Calculated properties

At the PBEsol level, Cd4LaLi in Pmma shows a density of states N(E) averaged over approximately E$_F$ ± 0.4 eV of 0.540 states/eV per atom.
At the r²SCAN level, a neutral O vacancy (next to 2 Nb and 1 V) in VNbO4 in Pmma (24-atom cell, from the pure elements) shows an energy of formation of 5.7 eV.
At the r²SCAN level, rhombohedral Hf$_2$GaN in R$\bar{3}$m shows an a-axis lattice constant of 3.200 angstrom and a unit-cell edge length c of 20.79 angstrom.
At the WC level, trigonal Rh$_3$NiAl$_6$(11$\bar{2}$0) surface in P3m1 (8.2 Å film) (remark: doubtful: it includes the strain energy of another functional's geometry) shows a γ$_{surf}$ of 1.8 J/m2.